Relaxed structures from a DFT study of an O vacancy near the interface of amorphous Al2O3 on monolayer WSe2

They can include metastable forms and reference structures, such as a clean host or a free molecule. Learned potentials proposed many of the starting structures, and made any amorphous part.

A reaction's end (Al64H9O99Se32W16, charge +1), relaxed in r2SCAN+rVV10:
220
Lattice="13.1978 0 0 0 11.4296 0 0 0 19.3007" pbc="T T T"
Se 3.938 6.546 1.545
Se 5.591 9.431 1.538
Se 0.657 0.847 1.614
Se 3.938 0.859 1.567
Se 7.254 0.867 1.575
Se 10.551 0.87 1.611
Se 2.283 3.708 1.581
Se 5.595 3.703 1.577
Se 8.89 3.724 1.613
Se 0.628 6.569 1.589
Se 7.253 6.557 1.559
Se 10.543 6.592 1.618
Se 2.281 9.428 1.557
Se 8.902 9.439 1.566
Se 12.189 9.444 1.584
Se 12.175 3.753 1.656
W 3.938 2.761 3.245
W 2.296 5.614 3.238
W 5.592 5.618 3.229
W 0.641 8.476 3.24
W 3.942 8.456 3.197
W 7.236 8.472 3.208
W 2.309 11.326 3.246
W 5.593 11.334 3.224
W 0.653 2.767 3.275
W 7.242 2.762 3.26
W 10.531 2.771 3.287
W 8.888 5.628 3.266
W 12.189 5.644 3.291
W 10.543 8.493 3.257
W 8.888 11.334 3.251
W 12.202 11.335 3.27
Se 7.231 0.847 4.913
Se 0.67 0.855 4.917
Se 3.956 0.854 4.91
Se 10.537 0.851 4.931
Se 2.304 3.722 4.929
Se 5.584 3.721 4.912
Se 8.874 3.723 4.945
Se 0.659 6.575 4.92
Se 3.946 6.569 4.888
Se 7.224 6.588 4.901
Se 10.53 6.6 4.938
Se 2.318 9.4 4.883
Se 5.571 9.414 4.861
Se 8.864 9.416 4.888
Se 12.2 9.432 4.925
Se 12.195 3.724 4.952
H 1.561 8.106 7.136
H 1.776 11.226 7.149
H 9.587 6.241 7.46
H 7.491 8.806 7.47
O 12.426 0.62 7.709
O 6.992 9.609 7.694
O 9.781 10.323 7.758
O 1.56 10.588 7.843
O 9.519 5.408 7.935
O 1.444 2.364 8.008
O 1.451 7.686 8.001
Al 10.698 0.466 8.052
H 4.657 5.033 8.11
O 4.357 7.657 8.117
O 9.156 1.181 8.206
O 7.002 6.182 8.164
O 11.655 3.213 8.394
O 6.96 3.456 8.397
O 12.13 5.993 8.421
O 12.226 8.983 8.352
Al 8.116 10.997 8.361
O 6.751 0.707 8.476
O 4.276 2.152 8.453
Al 13.012 2.204 8.5
Al 5.402 9.135 8.479
O 4.332 10.508 8.635
Al 13.071 10.592 8.622
Al 5.247 3.617 8.688
Al 12.975 7.405 8.701
Al 10.958 4.742 8.849
Al 7.995 4.931 8.821
Al 5.576 6.585 8.944
Al 5.11 0.656 9.024
Al 2.865 7.362 9.048
Al 10.632 9.451 9.02
Al 8.093 2.252 9.065
Al 2.624 2.187 9.209
Al 2.531 10.387 9.383
O 9.234 3.645 9.516
O 2.416 5.819 9.743
O 11.413 11.024 9.652
O 6.13 8.217 9.784
O 9.805 8.217 9.853
O 2.754 0.583 10.056
O 0.804 10.108 10.066
O 8.388 10.487 10.083
O 3.014 8.764 10.193
O 13.172 1.706 10.261
O 4.968 3.834 10.419
O 0.238 7.403 10.462
O 2.406 3.23 10.643
O 10.611 5.464 10.648
O 4.95 6.215 10.603
O 7.862 1.693 10.72
O 7.599 5.036 10.67
O 5.136 0.822 10.784
Al 1.024 5.858 10.947
Al 3.465 4.811 10.983
Al 11.996 0.666 11.149
Al 8.508 8.942 11.059
Al 9.201 4.344 11.219
O 0.006 4.424 11.259
Al 10.661 7.229 11.259
Al 0.04 9.151 11.376
Al 8.673 0.21 11.464
Al 5.75 7.721 11.455
Al 0.846 2.756 11.577
Al 6.055 4.772 11.56
Al 3.519 0.715 11.709
O 10.308 0.88 11.68
Al 6.387 1.635 11.685
O 11.513 8.794 11.697
O 9.034 7.439 11.92
Al 3.067 8.831 11.973
O 6.894 8.962 12.027
O 10.434 3.439 12.16
Al 11.686 4.714 12.173
O 2.277 5.731 12.192
O 12.649 10.775 12.276
O 9.131 10.042 12.447
O 3.661 10.454 12.432
O 6.5 3.219 12.515
O 1.839 0.948 12.611
O 6.415 6.373 12.634
O 4.37 7.857 12.62
O 1.386 8.77 12.556
O 7.173 0.322 12.659
O 12.558 1.816 12.681
O 11.62 6.454 12.661
O 4.213 1.885 12.911
O 4.482 4.754 12.868
O 8.748 5.116 13.137
Al 8.085 6.742 13.137
Al 10.877 9.97 13.056
Al 10.617 1.903 13.215
O 1.727 3.38 13.154
Al 0.302 0.463 13.515
Al 7.394 9.683 13.582
O 8.736 2.222 13.734
O 12.194 4.273 13.835
Al 2.672 4.928 13.787
Al 4.976 6.535 13.757
Al 5.23 3.16 13.853
Al 2.684 1.928 13.964
O 10.817 0.046 14.07
Al 8.189 3.842 14.161
Al 3.947 10.432 14.184
Al 7.623 0.987 14.269
Al 11.771 7.057 14.288
O 7.885 8.034 14.331
Al 1.196 8.949 14.301
Al 0.437 3.528 14.43
O 10.957 8.68 14.387
O 5.564 9.994 14.673
O 0.49 10.516 14.732
O 6.555 4.28 14.801
O 3.553 6.174 14.756
O 7.976 10.797 14.83
O 0.918 1.843 14.93
O 6.156 1.772 14.923
O 3.646 3.316 14.915
O 0.197 7.625 14.937
O 2.887 9.124 14.868
O 3.302 0.474 14.957
O 10.971 2.308 14.994
O 1.369 4.93 15.042
Al 11.2 4.048 15.322
O 5.806 6.979 15.418
O 11.028 5.917 15.462
Al 10.634 0.637 15.742
O 9.271 4.12 15.762
Al 7.528 7.657 16.057
Al 10.546 8.978 16.129
O 8.861 1.202 16.279
O 12.773 3.616 16.26
Al 4.36 6.44 16.295
Al 5.737 10.145 16.448
Al 6.575 4.704 16.512
O 9.385 7.739 16.532
O 12.232 0.514 16.56
Al 9.603 5.977 16.637
O 9.923 10.508 16.621
Al 0.18 10.561 16.564
Al 8.211 10.863 16.584
Al 3.188 0.516 16.725
Al 0.274 1.84 16.702
Al 6.054 1.752 16.694
Al 3.606 3.503 16.704
Al 0.862 4.823 16.727
Al 3.011 8.97 16.689
O 7.746 5.976 16.8
Al 0.166 7.803 16.773
O 12.136 9.07 16.885
O 7.154 9.205 16.856
Al 8.893 2.793 16.97
O 4.824 4.819 16.96
O 1.324 9.157 17.019
O 4.049 10.385 17.037
O 6.581 0.149 17.113
O 1.484 0.481 17.144
O 4.31 1.897 17.149
O 7.11 3.115 17.236
O 2.007 3.625 17.335
O 3.691 7.574 17.338
O 0.318 6.264 17.477
O 10.196 2.815 18.113
O 10.396 5.389 18.083
H 11.292 5.728 18.21
H 11.769 2.33 18.346
H 10.364 3.771 18.332
O 12.766 2.163 18.416
H 13.129 2.872 18.967

A reaction's end (Al64H9O99Se32W16, charge +1), relaxed in r2SCAN+rVV10:
220
Lattice="13.1978 0 0 0 11.4296 0 0 0 19.3007" pbc="T T T"
Se 0.648 0.708 1.634
Se 3.94 0.717 1.604
Se 7.254 0.724 1.62
Se 10.543 0.731 1.646
Se 2.284 3.566 1.613
Se 5.596 3.561 1.64
Se 0.625 6.421 1.622
Se 3.944 6.403 1.588
Se 7.247 6.41 1.613
Se 2.281 9.28 1.591
Se 5.593 9.287 1.584
Se 8.897 9.291 1.61
Se 12.182 9.295 1.617
Se 8.882 3.583 1.662
Se 12.165 3.615 1.693
Se 10.536 6.449 1.67
W 3.941 8.314 3.239
W 0.649 2.626 3.3
W 3.924 2.612 3.288
W 7.25 2.61 3.312
W 10.529 2.631 3.326
W 2.295 5.473 3.275
W 5.585 5.481 3.289
W 8.884 5.484 3.318
W 12.189 5.502 3.331
W 0.638 8.33 3.273
W 7.234 8.328 3.258
W 10.539 8.352 3.301
W 2.303 11.183 3.272
W 5.591 11.19 3.268
W 8.886 11.185 3.294
W 12.2 11.191 3.297
Se 0.666 0.715 4.937
Se 3.944 0.701 4.948
Se 3.932 6.433 4.937
Se 2.31 9.263 4.915
Se 5.569 9.271 4.911
Se 8.863 9.27 4.938
Se 7.232 0.692 4.96
Se 10.541 0.707 4.962
Se 2.29 3.582 4.964
Se 5.573 3.562 4.952
Se 8.884 3.58 4.996
Se 12.198 3.58 4.986
Se 0.659 6.432 4.958
Se 7.226 6.447 4.955
Se 10.535 6.459 4.979
Se 12.202 9.29 4.958
H 1.516 8.217 7.106
H 1.749 11.277 7.12
H 9.537 6.436 7.523
O 12.407 0.703 7.7
H 7.45 8.667 7.734
O 9.762 10.306 7.746
Al 5.235 3.762 7.751
O 6.958 9.501 7.85
O 1.535 10.656 7.829
O 9.488 5.55 7.891
Al 10.67 0.469 7.972
O 1.464 2.438 8.008
O 1.386 7.767 7.955
O 9.12 1.163 8.102
O 6.968 3.486 8.119
O 4.249 7.573 8.08
O 6.951 6.255 8.181
O 11.725 3.354 8.349
O 12.091 6.133 8.273
Al 8.098 10.964 8.343
O 6.744 0.709 8.422
O 4.366 2.233 8.447
O 12.203 9.091 8.35
Al 13.022 2.28 8.484
Al 5.312 9.019 8.527
O 4.319 10.478 8.603
Al 13.054 10.685 8.626
Al 7.96 4.948 8.696
Al 10.98 4.867 8.71
Al 12.929 7.512 8.662
Al 5.377 6.313 8.82
Al 7.999 2.238 8.886
Al 5.106 0.632 9
Al 2.76 7.42 9.018
Al 10.617 9.516 9.055
Al 2.686 2.294 9.166
O 9.219 3.622 9.248
Al 2.517 10.454 9.357
O 11.384 11.107 9.639
O 2.297 5.949 9.824
O 5.877 8.019 9.842
H 4.974 3.054 9.905
O 9.799 8.246 9.852
O 2.789 0.668 10.001
O 0.791 10.192 10.061
O 8.419 10.527 10.079
O 13.174 1.771 10.243
O 2.959 8.812 10.153
O 0.127 7.479 10.436
O 4.884 5.716 10.485
O 7.89 1.8 10.617
O 2.529 3.336 10.629
O 7.695 4.979 10.638
O 10.621 5.452 10.551
O 5.531 3.234 10.668
O 5.165 0.689 10.761
Al 9.281 4.189 10.914
Al 0.905 5.967 11.011
Al 11.971 0.743 11.144
Al 3.323 4.974 11.082
Al 8.562 9.003 11.098
Al 10.649 7.241 11.233
O 13.186 4.453 11.259
Al 8.641 0.311 11.42
Al 0.001 9.23 11.359
Al 6.335 1.81 11.523
Al 6.127 4.743 11.494
Al 5.81 7.805 11.529
Al 0.86 2.79 11.568
Al 3.559 0.714 11.676
O 10.282 0.951 11.686
O 11.472 8.847 11.685
O 9.027 7.459 11.924
Al 3.044 8.84 11.932
O 6.91 9.064 11.998
O 10.331 3.486 12.138
Al 11.638 4.716 12.162
O 12.631 10.832 12.249
O 2.169 5.817 12.268
O 3.642 10.452 12.41
O 4.336 7.789 12.525
O 1.36 8.796 12.513
O 9.116 10.114 12.467
O 7.153 0.474 12.552
O 1.839 0.998 12.555
O 6.428 6.392 12.557
O 11.629 6.465 12.607
O 12.545 1.87 12.655
O 6.654 3.327 12.678
O 4.433 4.747 12.823
O 4.236 1.921 12.869
O 1.704 3.415 13.137
Al 10.864 10.005 13.064
Al 8.105 6.795 13.193
Al 10.574 1.929 13.257
Al 0.286 0.506 13.498
O 8.765 5.276 13.564
Al 7.405 9.746 13.592
Al 4.976 6.487 13.728
O 8.734 2.266 13.846
O 12.131 4.279 13.822
Al 2.62 4.946 13.827
Al 2.672 1.956 13.925
Al 5.19 3.19 13.883
Al 7.936 3.843 13.956
O 10.832 0.082 14.065
Al 7.526 1.055 14.165
Al 3.942 10.457 14.158
Al 11.776 7.049 14.263
O 7.859 8.133 14.317
O 10.963 8.678 14.349
Al 1.194 8.968 14.266
Al 0.379 3.537 14.422
O 5.575 10.042 14.617
O 0.49 10.537 14.694
O 3.559 6.162 14.753
O 2.895 9.132 14.816
O 7.949 10.929 14.804
O 3.293 0.506 14.91
O 0.893 1.849 14.891
O 6.111 1.807 14.923
O 3.6 3.337 14.906
O 6.428 4.313 14.865
O 0.211 7.634 14.891
O 10.984 2.32 15.002
O 1.314 4.941 15.038
O 5.805 7.014 15.348
Al 11.153 4.076 15.354
O 11.104 5.958 15.498
Al 10.632 0.647 15.757
O 9.407 4.167 16.021
Al 7.54 7.673 16.044
Al 10.548 8.94 16.093
O 12.766 3.613 16.257
Al 4.395 6.46 16.278
Al 5.756 10.18 16.402
O 8.972 1.21 16.478
O 9.377 7.714 16.482
O 9.918 10.469 16.532
Al 0.18 10.562 16.53
O 12.233 0.507 16.561
Al 6.591 4.703 16.569
Al 3.025 8.988 16.643
Al 8.232 10.925 16.567
Al 3.191 0.547 16.683
Al 0.256 1.842 16.687
Al 6.067 1.785 16.701
Al 3.604 3.534 16.708
Al 0.842 4.828 16.733
Al 9.613 5.945 16.657
Al 0.174 7.801 16.729
O 7.709 6.011 16.835
O 12.143 9.063 16.848
O 7.165 9.241 16.813
O 4.82 4.846 16.987
O 1.335 9.165 16.964
O 4.056 10.414 16.969
O 6.583 0.178 17.094
O 1.491 0.497 17.105
O 4.31 1.923 17.131
Al 8.967 2.823 17.104
O 7.136 3.119 17.271
O 2.007 3.65 17.336
O 3.737 7.616 17.305
O 0.366 6.292 17.479
O 10.422 5.508 18.162
O 10.255 2.871 18.294
H 11.296 5.894 18.285
O 12.795 2.162 18.42
H 11.794 2.377 18.397
H 10.43 3.838 18.44
H 0.021 2.842 18.962

A reaction's end (Al64H9O99Se32W16, charge +1), relaxed in HSE06+D3(BJ):
220
Lattice="13.1978 0 0 0 11.4296 0 0 0 19.3007" pbc="T T T"
Se 3.948 0.847 1.623
Se 7.265 0.853 1.629
Se 2.296 3.697 1.64
Se 5.61 3.692 1.633
Se 3.952 6.535 1.607
Se 7.267 6.543 1.623
Se 2.294 9.414 1.619
Se 5.604 9.417 1.601
Se 8.916 9.426 1.623
Se 12.206 9.435 1.645
Se 0.663 0.839 1.67
Se 10.564 0.859 1.674
Se 8.909 3.71 1.672
Se 12.193 3.733 1.714
Se 0.642 6.553 1.652
Se 10.564 6.577 1.709
W 3.955 8.446 3.248
W 3.952 2.747 3.287
W 7.257 2.746 3.299
W 0.668 2.754 3.321
W 10.546 2.759 3.337
W 2.312 5.603 3.286
W 5.605 5.605 3.277
W 8.895 5.609 3.318
W 12.213 5.622 3.345
W 0.655 8.464 3.289
W 7.251 8.462 3.258
W 10.559 8.492 3.304
W 2.32 11.313 3.289
W 5.603 11.322 3.266
W 8.897 11.32 3.293
W 12.214 11.322 3.319
Se 0.683 0.842 4.947
Se 3.968 0.841 4.936
Se 7.238 0.834 4.94
Se 5.603 3.702 4.935
Se 3.961 6.558 4.925
Se 7.234 6.577 4.935
Se 2.332 9.391 4.918
Se 5.584 9.409 4.896
Se 8.882 9.406 4.915
Se 10.54 0.835 4.964
Se 2.322 3.709 4.96
Se 8.883 3.704 4.977
Se 12.213 3.705 4.988
Se 0.681 6.565 4.956
Se 10.543 6.59 4.968
Se 12.216 9.419 4.959
H 1.606 7.986 7.127
H 1.631 11.242 7.13
H 9.548 6.159 7.428
H 7.602 8.35 7.498
O 7.217 9.23 7.572
O 12.302 0.656 7.72
H 4.607 4.769 7.741
O 9.788 10.265 7.749
O 1.411 10.616 7.825
Al 10.581 0.431 8.027
O 1.382 2.345 7.997
O 9.505 5.385 7.988
O 1.487 7.693 8.037
O 4.399 7.684 8.097
O 8.957 1.061 8.206
O 6.997 6.159 8.18
O 4.278 2.064 8.439
O 11.631 3.269 8.412
O 7.009 3.353 8.445
O 12.152 6.046 8.374
O 12.205 8.995 8.374
Al 5.572 9.452 8.393
Al 8.084 10.746 8.351
Al 12.95 2.213 8.5
O 4.072 10.403 8.535
O 6.369 11.229 8.457
Al 5.247 3.57 8.572
Al 12.983 10.631 8.636
Al 13 7.443 8.706
Al 11.011 4.819 8.858
Al 7.968 4.918 8.862
Al 5.687 6.849 8.946
Al 2.95 7.335 9.038
Al 4.872 0.498 9.051
Al 10.621 9.438 9.053
Al 2.596 2.146 9.151
Al 8.268 2.332 9.163
Al 2.428 10.313 9.321
O 9.274 3.676 9.619
O 11.354 11.03 9.664
O 2.462 5.795 9.758
O 6.11 8.447 9.771
O 9.852 8.175 9.893
O 2.753 0.534 9.995
O 0.741 10.121 10.064
O 8.487 10.404 10.085
O 13.13 1.696 10.247
O 2.934 8.724 10.205
O 4.939 3.922 10.277
O 0.211 7.401 10.473
O 7.765 1.541 10.614
O 2.384 3.138 10.618
O 10.669 5.508 10.647
O 5.116 6.337 10.561
O 7.595 5.062 10.684
O 5.088 0.774 10.778
Al 1.047 5.881 10.937
Al 3.387 4.656 10.99
Al 8.594 8.897 11.093
Al 11.961 0.677 11.152
O 0.036 4.429 11.24
Al 9.245 4.48 11.27
Al 10.724 7.233 11.298
Al 8.687 0.166 11.447
Al 5.757 7.821 11.411
Al 0.032 9.159 11.381
Al 5.955 4.878 11.457
Al 0.824 2.724 11.578
Al 3.455 0.707 11.674
O 10.271 0.935 11.661
Al 6.356 1.541 11.671
O 11.524 8.8 11.739
Al 3.026 8.868 11.948
O 9.085 7.394 11.963
O 6.983 8.924 12.033
O 10.459 3.506 12.172
Al 11.752 4.726 12.194
O 2.269 5.751 12.183
O 12.621 10.794 12.277
O 6.522 3.196 12.449
O 3.603 10.483 12.418
O 9.175 10.03 12.464
O 1.795 0.978 12.563
O 4.373 4.539 12.645
O 4.406 8.005 12.595
O 1.366 8.793 12.558
O 7.218 0.294 12.656
O 12.535 1.831 12.651
O 6.346 6.402 12.707
O 11.657 6.458 12.689
O 4.208 1.823 12.88
O 1.738 3.388 13.126
O 8.667 5.074 13.072
Al 8.055 6.725 13.134
Al 10.919 9.981 13.086
Al 10.616 1.964 13.2
Al 0.27 0.495 13.508
Al 7.491 9.681 13.557
O 8.737 2.232 13.668
Al 7.822 3.713 13.713
Al 2.757 4.937 13.721
Al 5.138 3.16 13.75
O 12.247 4.287 13.844
Al 2.661 1.923 13.933
Al 5.077 6.94 13.868
O 10.832 0.075 14.05
Al 3.957 10.453 14.15
Al 7.699 0.968 14.286
Al 11.805 7.088 14.309
O 7.899 8.021 14.329
Al 1.208 8.985 14.3
Al 0.501 3.583 14.443
O 10.983 8.707 14.416
O 3.739 6.142 14.649
O 5.579 10.017 14.622
O 6.455 4.3 14.69
O 0.503 10.55 14.71
O 6.206 1.787 14.835
O 2.916 9.121 14.828
O 8.018 10.771 14.819
O 3.294 0.476 14.925
O 0.929 1.861 14.894
O 3.653 3.301 14.864
O 0.226 7.662 14.932
O 10.986 2.332 14.974
O 1.483 4.962 15.026
Al 11.224 4.081 15.325
O 11.105 5.965 15.486
O 5.777 7.228 15.512
Al 10.665 0.662 15.713
O 9.45 4.19 15.906
Al 7.589 7.701 16.077
O 8.867 1.22 16.177
O 12.849 3.647 16.235
Al 10.578 8.984 16.165
Al 4.383 6.428 16.283
Al 6.629 4.673 16.403
Al 5.78 10.158 16.388
O 12.263 0.542 16.53
Al 0.208 10.595 16.542
Al 6.091 1.768 16.605
Al 9.63 5.933 16.628
O 9.42 7.734 16.563
O 9.957 10.536 16.62
Al 8.245 10.877 16.57
Al 3.215 0.517 16.689
Al 0.299 1.872 16.683
Al 3.649 3.502 16.65
Al 0.943 4.86 16.712
O 7.732 5.991 16.663
Al 3.034 8.965 16.651
Al 0.212 7.83 16.768
Al 8.96 2.815 16.907
O 4.879 4.815 16.89
O 12.176 9.093 16.899
O 7.21 9.257 16.855
O 6.607 0.174 17.048
O 1.356 9.21 16.97
O 4.086 10.373 16.985
O 1.514 0.518 17.118
O 4.352 1.896 17.08
O 7.155 3.117 17.132
O 2.073 3.643 17.311
O 3.582 7.507 17.282
O 0.475 6.314 17.458
O 10.249 5.355 18.149
O 10.175 2.72 18.153
H 11.765 2.299 18.333
O 12.765 2.181 18.397
H 10.32 3.667 18.392
H 10.594 5.97 18.795
H 13.089 2.896 18.957

A reaction's end (Al64H9O99Se32W16, charge +1), relaxed in HSE06+D3(BJ):
220
Lattice="13.1978 0 0 0 11.4296 0 0 0 19.3007" pbc="T T T"
Se 0.858 0.865 1.644
Se 4.154 0.872 1.603
Se 7.467 0.873 1.613
Se 10.755 0.876 1.648
Se 2.499 3.71 1.613
Se 5.812 3.709 1.61
Se 0.84 6.579 1.629
Se 4.161 6.556 1.587
Se 7.475 6.565 1.603
Se 2.496 9.445 1.586
Se 5.813 9.441 1.577
Se 9.116 9.442 1.609
Se 12.398 9.456 1.624
Se 9.102 3.733 1.656
Se 12.395 3.76 1.694
Se 10.76 6.594 1.66
W 4.158 8.483 3.217
W 7.452 8.48 3.243
W 5.806 11.341 3.247
W 0.87 2.775 3.299
W 4.156 2.773 3.269
W 7.452 2.768 3.282
W 10.744 2.777 3.308
W 2.51 5.613 3.254
W 5.82 5.615 3.254
W 9.103 5.634 3.296
W 12.401 5.65 3.319
W 0.861 8.499 3.26
W 10.756 8.5 3.286
W 2.518 11.339 3.261
W 9.099 11.338 3.277
W 12.408 11.348 3.295
Se 0.879 0.863 4.929
Se 4.166 0.861 4.914
Se 7.439 0.852 4.924
Se 10.737 0.864 4.941
Se 2.522 3.728 4.941
Se 5.8 3.724 4.928
Se 0.885 6.594 4.909
Se 4.165 6.578 4.863
Se 7.44 6.593 4.92
Se 2.535 9.423 4.891
Se 5.788 9.43 4.881
Se 9.081 9.425 4.909
Se 12.414 9.443 4.934
Se 9.087 3.722 4.952
Se 12.409 3.726 4.961
Se 10.743 6.606 4.956
H 1.64 10.893 7.002
H 1.258 7.261 7.077
H 3.874 6.732 7.166
H 9.557 6.034 7.42
O 12.405 0.565 7.728
O 7.293 9.29 7.757
O 1.41 10.419 7.803
O 9.846 10.469 7.753
H 7.567 8.356 7.86
O 1.33 2.512 8.04
O 9.42 5.253 7.956
O 3.982 7.256 7.979
O 1.187 7.448 8.026
Al 10.658 0.71 8.136
O 8.943 1.183 8.227
Al 8.159 10.9 8.337
O 4.237 2.194 8.406
O 11.37 2.847 8.421
O 7.089 6.496 8.375
O 12.087 8.907 8.445
Al 12.954 2.122 8.537
O 6.992 3.484 8.476
O 12.013 5.761 8.467
O 4.118 10.443 8.533
O 6.406 11.384 8.49
Al 5.185 3.805 8.597
Al 5.729 9.675 8.565
Al 12.961 10.511 8.609
Al 12.734 7.26 8.766
Al 10.814 4.542 8.923
Al 7.88 5.055 8.914
Al 5.44 6.508 8.868
Al 4.827 0.628 8.998
Al 2.596 7.223 9.101
Al 10.534 9.543 9.074
Al 2.575 2.241 9.153
Al 8.204 2.423 9.178
Al 2.433 10.315 9.292
O 9.28 3.687 9.717
O 5.634 8.346 9.665
O 11.355 11.08 9.704
O 2.305 5.689 9.843
O 2.694 0.567 9.924
O 9.821 8.205 9.891
O 2.821 8.666 10.134
O 0.716 10.108 10.066
O 8.499 10.438 10.071
O 13.106 1.706 10.295
O 4.921 3.779 10.394
O 0.084 7.321 10.496
O 7.704 1.588 10.604
O 4.976 6.207 10.628
O 5.01 0.786 10.739
O 2.365 3.119 10.692
O 7.55 5.068 10.749
O 10.591 5.469 10.74
Al 3.389 4.664 11.044
Al 0.943 5.815 11.043
Al 8.592 8.909 11.092
Al 11.918 0.682 11.179
O 13.151 4.362 11.301
Al 10.69 7.215 11.318
Al 5.642 7.751 11.336
Al 8.611 0.211 11.43
Al 9.153 4.475 11.387
Al 13.155 9.17 11.375
Al 3.386 0.74 11.632
Al 6.248 1.638 11.605
Al 0.803 2.691 11.623
Al 5.928 4.782 11.552
O 10.21 0.936 11.685
O 11.457 8.804 11.756
Al 2.947 8.848 11.895
O 6.919 8.886 11.901
O 9.065 7.421 11.986
Al 11.67 4.699 12.238
O 10.362 3.492 12.298
O 2.197 5.756 12.259
O 12.57 10.786 12.294
O 3.493 10.481 12.358
O 6.456 3.184 12.486
O 1.294 8.762 12.537
O 9.083 10.052 12.475
O 7.09 0.3 12.574
O 1.724 1 12.555
O 4.33 8.007 12.568
O 12.46 1.811 12.696
O 4.316 4.536 12.732
O 6.273 6.398 12.719
O 11.645 6.445 12.708
O 4.153 1.804 12.887
Al 7.968 6.768 13.104
Al 10.846 9.981 13.093
O 1.696 3.382 13.175
O 8.64 5.143 13.157
Al 10.548 1.908 13.252
Al 0.217 0.485 13.527
Al 7.381 9.711 13.488
O 8.66 2.208 13.764
Al 5.149 3.146 13.784
Al 2.72 4.92 13.766
Al 2.634 1.923 13.934
O 12.213 4.278 13.886
Al 4.996 6.944 13.855
O 10.764 0.068 14.074
Al 3.86 10.445 14.096
Al 7.489 0.991 14.169
Al 8.115 3.836 14.162
Al 11.743 7.059 14.322
O 7.777 8.071 14.29
Al 1.135 8.951 14.28
O 10.929 8.682 14.405
Al 0.466 3.571 14.477
O 5.49 10.016 14.56
O 3.666 6.163 14.672
O 0.438 10.519 14.714
O 6.484 4.277 14.775
O 2.837 9.11 14.812
O 7.889 10.841 14.778
O 3.213 0.456 14.915
O 0.86 1.841 14.918
O 6.072 1.775 14.875
O 3.613 3.288 14.899
O 10.913 2.318 15.032
O 0.161 7.63 14.95
O 1.441 4.942 15.086
Al 11.193 4.047 15.338
O 10.986 5.906 15.476
O 5.707 7.224 15.517
Al 10.576 0.633 15.753
O 9.208 4.133 15.752
Al 7.487 7.715 16.041
Al 10.51 8.965 16.136
O 12.789 3.626 16.274
Al 4.313 6.428 16.293
Al 5.705 10.169 16.332
O 8.86 1.186 16.35
O 12.184 0.498 16.547
Al 6.545 4.672 16.479
O 9.324 7.735 16.485
Al 0.139 10.562 16.543
Al 8.162 10.892 16.535
Al 5.998 1.76 16.641
Al 9.519 5.968 16.594
Al 2.962 8.955 16.634
O 9.865 10.488 16.574
Al 3.14 0.5 16.679
Al 0.211 1.824 16.687
Al 3.575 3.498 16.679
O 7.657 6.001 16.717
Al 0.878 4.844 16.759
Al 0.142 7.812 16.781
O 7.129 9.268 16.812
O 4.803 4.82 16.927
O 12.096 9.062 16.897
O 6.518 0.165 17.043
Al 8.868 2.795 16.956
O 1.285 9.184 16.987
O 4.018 10.358 16.959
O 1.441 0.489 17.12
O 4.26 1.882 17.112
O 7.072 3.101 17.202
O 3.483 7.494 17.284
O 2.024 3.673 17.386
O 0.285 6.277 17.48
O 10.167 2.873 18.097
O 10.241 5.443 18.096
H 11.718 2.342 18.339
H 10.294 3.828 18.32
H 11.115 5.805 18.261
O 12.703 2.139 18.409
H 13.083 2.824 18.974
